1. L12 TiPt₃, point defect Sc_Pt, 1 in 24: PBEsol energy of substitution 0.1 eV